{"formula": "gaseous CdF2", "xc": "PBE0-D3(BJ)", "interatomic distance between the central cadmium atom and the fluorine atom of the ligand [Å]": 1.919, "partial charge on the central Cd from IAO population analysis [e]": 1.51, "Bader charge of the central Cd atom [e]": 1.35}